formula	symmetry	system	theory	remark	result
ordered Sn0.75Ge0.25O2	P-4m2	-2% biaxial strain in the (110) plane	r²SCAN	-	frequency of the lowest Γ-point optical mode (negative values denote imaginary frequencies) 47.73 cm^-1; direction-averaged optical dielectric constant 3.753; zero-frequency electronic refractive index (directional average) 1.937
AgCo2Zr2	Immm	-1.5% biaxial strain in the (001) plane	HSE	doubtful: it relaxed to a cell whose proportions differ from the given one's by over 8%	V/N 17.4 Å³ per atom